First-principles data

At the r2SCAN+rVV10 level, amorphous As41Ge28Te24Se7 (remark: a learned potential made the glass) shows an isochoric specific heat capacity from harmonic phonons at 100 K of 0.203 J/g·K, an isochoric specific heat capacity from harmonic phonons at 150 K of 0.241 J/g·K, an isochoric specific heat capacity from harmonic phonons at 200 K of 0.258 J/g·K, an isochoric specific heat capacity from harmonic phonons at 250 K of 0.268 J/g·K, an isochoric specific heat capacity from harmonic phonons at 300 K of 0.273 J/g·K and an isochoric specific heat capacity from harmonic phonons at 400 K of 0.279 J/g·K.
At the r2SCAN+rVV10 level, a-SrAlSiOx (Sr:Al:Si = 37:33:30) (remark: a learned potential made the glass) shows an isochoric specific heat capacity from harmonic phonons at 500 K of 0.709 J/g·K and an isochoric specific heat capacity from harmonic phonons at 600 K of 0.742 J/g·K.
At the r2SCAN+rVV10 level, amorphous B74N26 at 2.911 g/cm³ (remark: a learned potential made the glass) shows an isochoric specific heat capacity from harmonic phonons at 100 K of 0.109 J/g·K, an isochoric specific heat capacity from harmonic phonons at 150 K of 0.285 J/g·K, an isochoric specific heat capacity from harmonic phonons at 200 K of 0.501 J/g·K, an isochoric specific heat capacity from harmonic phonons at 250 K of 0.720 J/g·K, an isochoric specific heat capacity from harmonic phonons at 300 K of 0.923 J/g·K and an isochoric specific heat capacity from harmonic phonons at 400 K of 1.25 J/g·K.
At the r2SCAN+rVV10 level, a-NbZrYScOx (Nb:Zr:Y:Sc = 34:30:20:16) (remark: a learned potential made the glass) shows an isochoric specific heat capacity from harmonic phonons at 100 K of 0.192 J/g·K, an isochoric specific heat capacity from harmonic phonons at 150 K of 0.299 J/g·K, an isochoric specific heat capacity from harmonic phonons at 200 K of 0.382 J/g·K, an isochoric specific heat capacity from harmonic phonons at 250 K of 0.443 J/g·K, an isochoric specific heat capacity from harmonic phonons at 300 K of 0.487 J/g·K and an isochoric specific heat capacity from harmonic phonons at 400 K of 0.543 J/g·K.
According to r2SCAN+rVV10, a-TaBiZnAlOx (Ta:Bi:Zn:Al = 58:25:9:8) (remark: a learned potential made the glass) has an isochoric specific heat capacity from harmonic phonons at 100 K of 0.134 J/g·K, an isochoric specific heat capacity from harmonic phonons at 150 K of 0.191 J/g·K, an isochoric specific heat capacity from harmonic phonons at 200 K of 0.234 J/g·K, an isochoric specific heat capacity from harmonic phonons at 250 K of 0.266 J/g·K, an isochoric specific heat capacity from harmonic phonons at 300 K of 0.290 J/g·K and an isochoric specific heat capacity from harmonic phonons at 400 K of 0.322 J/g·K.
At the r2SCAN+rVV10 level, a-SiBZnOx (Si:B:Zn = 61:32:7) (remark: a learned potential made the glass) shows an isochoric specific heat capacity from harmonic phonons at 500 K of 0.984 J/g·K and an isochoric specific heat capacity from harmonic phonons at 600 K of 1.06 J/g·K.
According to r2SCAN+rVV10, amorphous Si65H35 at 1.953 g/cm³ (remark: a learned potential made the glass; the alloy has partly unmixed) has an isochoric specific heat capacity from harmonic phonons at 100 K of 0.327 J/g·K, an isochoric specific heat capacity from harmonic phonons at 150 K of 0.507 J/g·K, an isochoric specific heat capacity from harmonic phonons at 200 K of 0.659 J/g·K, an isochoric specific heat capacity from harmonic phonons at 250 K of 0.777 J/g·K, an isochoric specific heat capacity from harmonic phonons at 300 K of 0.865 J/g·K and an isochoric specific heat capacity from harmonic phonons at 400 K of 0.981 J/g·K.
At the r2SCAN+rVV10 level, a-Si-O-N (N/(N+O) = 0.38) (remark: a learned potential made the glass; the cells have voids) shows an isochoric specific heat capacity from harmonic phonons at 100 K of 0.209 J/g·K, an isochoric specific heat capacity from harmonic phonons at 150 K of 0.362 J/g·K, an isochoric specific heat capacity from harmonic phonons at 200 K of 0.497 J/g·K, an isochoric specific heat capacity from harmonic phonons at 250 K of 0.613 J/g·K, an isochoric specific heat capacity from harmonic phonons at 300 K of 0.712 J/g·K and an isochoric specific heat capacity from harmonic phonons at 400 K of 0.863 J/g·K.
At the r2SCAN level, a-Ta–N (77 at.% Ta and 23 at.% N) (remark: a learned potential made the glass; some cells are partly ordered) shows an isochoric specific heat capacity from harmonic phonons at 100 K of 0.102 J/g·K, an isochoric specific heat capacity from harmonic phonons at 150 K of 0.125 J/g·K, an isochoric specific heat capacity from harmonic phonons at 200 K of 0.138 J/g·K, an isochoric specific heat capacity from harmonic phonons at 250 K of 0.148 J/g·K, an isochoric specific heat capacity from harmonic phonons at 300 K of 0.154 J/g·K and an isochoric specific heat capacity from harmonic phonons at 400 K of 0.162 J/g·K.
At the r2SCAN+rVV10 level, a-ZrTaGeTeOx (Zr:Ta:Ge:Te = 36:30:22:12) (remark: a learned potential made the glass) shows an isochoric specific heat capacity from harmonic phonons at 500 K of 0.452 J/g·K and an isochoric specific heat capacity from harmonic phonons at 600 K of 0.469 J/g·K.
According to r2SCAN+rVV10, amorphous Hf61Ta39 oxide (remark: a learned potential made the glass) has an isochoric specific heat capacity from harmonic phonons at 500 K of 0.329 J/g·K and an isochoric specific heat capacity from harmonic phonons at 600 K of 0.340 J/g·K.
At the r2SCAN+rVV10 level, a-Al-Mg-B-O-N (cation ratio Al:Mg:B = 68:23:9, N/(N+O) = 0.09) (remark: a learned potential made the glass) shows an isochoric specific heat capacity from harmonic phonons at 500 K of 1.05 J/g·K and an isochoric specific heat capacity from harmonic phonons at 600 K of 1.10 J/g·K.